DFT results

At the r2SCAN-L level, a neutral barium vacancy (site 2 of 2) in PdBaTe (space group P-6m2, hexagonal) (36-atom cell, from the pure elements) (remark: doubtful: it includes the strain energy of another functional's geometry) shows a defect formation enthalpy ΔHf of 3.54 eV. At the rVV10 level, a two-dimensional crystal of OsO₂Cl₂ (space group I4/mmm, tetragonal) (1 layer) (remark: doubtful) shows a N(E) within ~0.2 eV of EF of 0.970 states/eV per atom, a DOS spin polarization near EF of -13.34 % and a maximum atom-resolved spin moment of 0.114 μ_B.